4H-silicon carbide in P6_3mc, No. 186, complex formed by a substitutional F impurity at the C site and a C-on-Si antisite (F_C–C_Si), hk pair with h on the Si sublattice and k on the C sublattice, net magnetic moment 0 μB when the charge is +1 and 1 μB when it is 0 by DD-r2SCAN (remark: may be a broken-symmetry spin state; one vibration describes it poorly; such values missed their lab check) => Huang Rhys factor (charge +1, from the geometry of charge 0) 22, effective phonon energy (charge +1, along the +1/0 configuration coordinate) 33 meV, Huang Rhys factor (charge 0, from the geometry of charge +1) 22, effective phonon energy (charge 0, along the +1/0 configuration coordinate) 33 meV
fluorinated (-111) surface of monoclinic HfO2 with 18.3 F atoms per nm², surface F atom (bonded to 2 Hf; level with the adsorbate-free surface's top heavy atom; one of 2 alike) beside intact adsorbed HfCp(NMe2)3, adsorbed at an areal density of 0.76/nm² by r2SCAN+rVV10 (remark: the surface is metastable, as it has a lower form; a bond of the surface opens) => shortest bond length F-Hf 2.11 Å, longest bond length F-Hf 2.14 Å
layered hexagonal (held flat) AlN with Zn on 8.33% of the cation sites and Zr on 8.33% of the cation sites, clamped to the wurtzite phase's (0001) plane at 0% biaxial strain, one quasi-random Al40Zn4Zr4N48 cell by r2SCAN+rVV10 => mean Bader charge of Al 2.52 e, mean Bader charge of Zn 1.12 e, mean Bader charge of Zr 2.29 e, mean Bader charge of N -2.38 e
wet-chemical scission of the organosilicate low-k model compound Si(OSiH3)2(OH)–CH3 at its Si–C bond by F⁻ plus NH4⁺ in aqueous medium, 1 M pre-complexed etchant, +3 explicit H2O, direct reaction, no adduct formed by ωB97M-V/SMD//B3LYP-D4 (remark: this method missed its lab check) => Gibbs energy of the reactant complex relative to the separated reactants (25 °C) 20.0 kJ/mol, Gibbs energy of the transition state relative to the separated reactants (Si-F forms, Si-C breaks and H transfer, 25 °C) 175.6 kJ/mol, Gibbs energy of the product complex relative to the separated reactants (25 °C) -61.1 kJ/mol
zinc-blende GaP in F-43m, Hf on Ga's site, charge 0, spin 1/2, about D2 symmetry, nucleus: Ga with 4 P at 2.35 to 2.36 Å, 3.9 Å from the atom with the most spin, mean of 4 alike, the lower in isotropic coupling's size of 2 such by PBEsol on HSE06 geometries (remark: the isotropic part lacks core polarization) => isotropic ⁶⁹Ga hyperfine coupling a 26.5 MHz, axial ⁶⁹Ga hyperfine coupling b (A∥ = a + 2b) 0.29 MHz
C replacing Si at the bcc Ta(110)/C54 TiSi2(001) coincidence interface, 1.18 nm² of interface per impurity atom, 6:15 surface cell coincidence, in-plane misorientation 10.7°, Ta slab strained by 1.6% and 0.2%, a axis shortest and c axis longest by PBEsol (remark: not checked against measurements; an idealized interface, with no sites tried inside the Ta; a lower, rearranged form isn't counted; the solute relaxes over 1 Å off that site) => segregation energy from its most stable form, off the lattice sites beside an empty Si site, in bulk TiSi2 (negative if bound) (most stable site) -2.52 eV
reaction in water in which H2O2, acting with HCl, oxidizes the Si–Ge bond of SiH(GeH3)(OH)-GeH3 (a molecular model of SiGe), stepwise oxidation by 1 molar preassociated etchant with 3 added explicit waters by B3LYP-D4/C-PCM (remark: this method missed its lab check; ωB97M-V's barriers for Ge and SiGe are far above those from measured etch rates) => Gibbs energy rise at 25 °C (between the two points that set ωB97M-V's barrier) 77.6 kJ/mol
interstitial nitrogen just below the silicon-terminated (10-12) surface of TaSi2, 5 N adatoms per cell (4.9 nm⁻²), the most weakly bound one moved to its preferred subsurface site no deeper than 2.15 Å while the rest remain adsorbed by rev-vdW-DF2 => largest displacement of a host atom (in the cell, from all its N atoms together) 1.32 Å, strain energy of the host lattice (in the cell, from all its N atoms together) 4.06 eV
calcium- and germanium-codoped wurtzite GaN, with 4.17% and 4.17% of cation sites occupied, respectively, unstressed, disorder represented by a single Ga44Ca2Ge2N48 quasirandom cell by r2SCAN+rVV10 => mean Born effective charge of Ga (perpendicular to c) 2.64 e, mean Born effective charge of Ga (along c) 2.77 e, mean Born effective charge of Ca (perpendicular to c) 2.16 e, mean Born effective charge of Ca (along c) 2.29 e, mean Born effective charge of Ge (perpendicular to c) 3.09 e, mean Born effective charge of Ge (along c) 3.20 e
*NH3 → *NH2 + *H on CO*-precovered Mo(321), 9.0 CO* nm⁻², cell cross-section 1.11 nm^2 by harmonic transition-state theory on optB88-vdW//rev-vdW-DF2 (remark: the same calculation in rev-vdW-DF2 missed its lab check on clean surfaces' barriers; the layer has a lower arrangement that the search missed; the search may have missed a lower arrangement of the layer; any barrier to entering the layer is left out) => log10 of the reaction probability per collision from the gas (300 °C, if the layer doesn't block it) -2.4
indium zinc oxide (amorphous, 5 In per 1 Zn), O atom (neighbours In at 2.07 Å (which has 5 O), In at 2.10 Å (6 O), In at 2.20 Å (6 O)), quenched sample #2, defects: none, rearranged to lower energy, broadening: 1 eV, energy calibration: measured ZnO peak by r2SCAN with a full core hole (remark: not checked against measurements; a learned potential made the glass) => peak cross-section of the O K-edge absorption (1st of 4 peaks) 0.88 Mb, peak cross-section of the O K-edge absorption (2nd of 4 peaks) 0.75 Mb, peak cross-section of the O K-edge absorption (3rd of 4 peaks) 0.81 Mb, peak cross-section of the O K-edge absorption (4th of 4 peaks) 0.44 Mb
indium gallium oxide (amorphous, 2 In per 1 Ga), In atom (bonded to 5 O; 3.49 Å from the defect) at an O vacancy holding one H (charge -1; as H on metal; the missing O was bonded to 2 In and 1 Ga; nearest metals Ga at 1.6 Å, In at 1.9 Å, In at 2.4 Å, In at 3.1 Å and Ga at 3.1 Å) by LAK on r2SCAN geometries (remark: such values missed their lab check, which had only other elements; a learned potential made the glass; metals trap two of the electrons, and in HSE06 such forms are almost never as stable as charge +1) => quadrupole coupling C_Q of ¹¹⁵In 218 MHz
amorphous InGaZnO_x (In/Ga/Zn molar ratio 1/1/2), Zn atom (bonded to 4 O; 3.08 Å from the defect) at interstitial H (charge +1; as a hydroxyl; nearest metals Ga at 2.4 Å, Zn at 2.5 Å, Ga at 2.7 Å, Zn at 2.8 Å and In at 2.9 Å) by LAK on r2SCAN geometries (remark: such values missed their lab check; a learned potential made the glass) => quadrupole coupling C_Q of ⁶⁷Zn 20.8 MHz
antipolar orthorhombic (Pbca) ZrO2 doped with 6.25 cat.% Ga, charge-compensated by oxygen vacancies on 1.56% of the O sites, Zr30Ga2O63 SQS supercell, one configuration, matched to the polar phase's (001) plane at +1% biaxial strain, own lowest-energy orientation by r2SCAN+rVV10 => effective coordination number of Ga 4.9, mean bond length of Ga 1.985 Å, effective coordination number of Zr 6.7, mean bond length of Zr 2.151 Å, effective coordination number of O 3.4, mean bond length of O 2.138 Å
aqueous Ge–O cleavage reaction between F⁻ and Ge(OH)3-OSiH3 (a molecular model of the oxide of SiGe), no additional explicit H2O molecules, 1 mol/L etchant, associative route by LC-ωPBE-D3(BJ)/SMD//B3LYP-D4 (remark: this method missed its lab check; the change with temperature is unreliable; with so few waters the barrier may be far off) => log10 of the Eyring rate per bond in s⁻¹ (80 °C, 1 mol/L of etchant) 2.2
oxygen vacancy near the a-SiO2/a-InGaZnO4 interface (model 2), 1.8 Å into the amorphous SiO2 from interface 1, total charge 0, reaction: among the atoms of Si-Si + NH3, a step that breaks Si-H and N-H and forms Si-H and N-H by HSE06 (remark: one path at one site in one model; only one step of a longer route, starting from an intermediate; not checked against measurements) => energy of the initial state relative to the neutral site alone and NH3 in the gas -1.93 eV, energy of the final state relative to the neutral site alone and NH3 in the gas -1.93 eV
homogeneous gas reaction TiI4 + GeH2 → Ti(GeH2I)I3 (bond insertion) by r2SCAN-D4//ωB97X-D3(BJ) (remark: the same calculation in ωB97M-V missed its lab check on transition metals' reaction enthalpies; a species has a lower, rearranged form) => reaction enthalpy at 298 K -117.9 kJ/mol
(111)-oriented germanium in which every top surface atom carries one H atom, etch step (*Ge)GeF3 + HF(g) + H2O(g) → *GeH + GeF4(g) + H2O(g) (HF breaking the last Ge-Ge back bond, with H2O as the proton's relay; once the site has reacted with 2 HF), supercell cross-section 1.25 nm² by r2SCAN+rVV10 (remark: its k-points omit Γ, so the gap may be too wide) => highest occupied level of the slab (before the step, relative to vacuum) -5.44 eV, lowest unoccupied level of the slab (before the step, relative to vacuum) -3.98 eV
the reaction AlHBr* → AlH* + Br* on Al-terminated D023-ZrAl3(110) by harmonic transition-state theory on rev-vdW-DF2 (remark: this method missed its lab check on barriers) => log10 of the forward rate constant in s⁻¹ (200 °C) 11.5, log10 of the forward rate constant in s⁻¹ (300 °C) 11.8, log10 of the forward rate constant in s⁻¹ (400 °C) 12.0, log10 of the backward rate constant in s⁻¹ (300 °C, per site at unit coverages) 10.6
amorphous phase of Y2O3, reaction Y-O + HBr → Y-Br + H-O of one molecule with one Y-O bond, representative Y–O bond of 2.45 Å, attacked Y 7-coordinated by O, leaving O bonded to 4 Y at 88°, 91° and 141° to the bond, product state by r2SCAN+rVV10 (remark: a learned potential made the glass; other bonds change too; the molecule falls apart with no barrier; the attacked bond doesn't fully break) => Bader charge of the attacked Y 2.18 e, Bader charge of the leaving O -1.40 e, Bader charge of the molecule's Br -0.76 e, Bader charge of the transferred H 0.58 e
Ce-alloyed polar Pca2₁ HfO2 with Ce on 12.5% of cation sites, film orientation (001), +2% biaxial strain, single quasi-random Hf28Ce4O64 supercell, lowest unconstrained path located for switching 32 formula units by HSE06 on r2SCAN+rVV10 geometries => calculated band gap (at the transition state) 3.8 eV
Mo(PF3)3* → Mo(PF3)2* + PF3* on hex. MoSi2(10-11) (Si-term.) by rev-vdW-DF2 => Mo-P distance in the transition state (breaking bond) 3.46 Å, magnitude of the transition state's imaginary frequency (rigid slab) 49 cm-1, net Bader charge on the adsorbate in the transition state -0.02 e, zero-point correction to the forward barrier -0.04 eV
amorphous InGaZnO_x (In/Ga/Zn molar ratio 1/1/4), O atom (bonded to 1 In, 1 Ga and 3 Zn; to 1 In, 1 Ga and 2 Zn without the defect; 3.49 Å from the defect) at interstitial H (charge +1; as a hydroxyl; nearest metals Zn at 2.4 Å, Zn at 2.4 Å, Zn at 2.5 Å, Zn at 2.7 Å and In at 2.7 Å) by HSE06 on r2SCAN geometries (remark: such values missed their lab check; a learned potential made the glass) => quadrupole coupling C_Q of ¹⁷O 1.57 MHz
amorphous InGaZnO4 quenched at 3 K/ps, In atom (neighbours O at 2.14, 2.18, 2.19, 2.41 and 2.43 Å; H at 1.78 Å; nearest metal Ga at 3.20 Å; 1.78 Å from the defect) at an O vacancy holding one H (charge -1; as H on metal; the missing O was bonded to 1 In, 1 Ga and 1 Zn; nearest metals Zn at 1.7 Å, In at 2.0 Å, Ga at 2.6 Å, Ga at 3.4 Å and Ga at 3.6 Å) by r2SCAN ΔSCF (remark: not checked against measurements; a learned potential made the glass; metals trap two of the electrons, and in HSE06 such forms are almost never as stable as charge +1; without the cell's charged background, about 0.2 eV higher per unit of positive charge) => core-level In 3d binding-energy shift (relative to its element's mean in the defect-free film) 0.23 eV